Calculated properties

AlGaInN3 (Cm, monoclinic), (010) in-plane biaxial strain of -1.2%
functional: PBE
CBM effective mass: 0.16 m₀

MgZn2O3 (C2/m), -0.75% biaxial strain in the (001) plane
functional: PBEsol
CBM effective mass: 0.23 m₀